Calculated properties

| Formula | Space group | Functional | Bulk modulus [GPa] |
|---|---|---|---|
| Cd4OS3 | #31 | r2SCAN meta-GGA | 70 |
| Sc3Ru2IrAl3 | #189 | r2SCAN meta-GGA | 137 |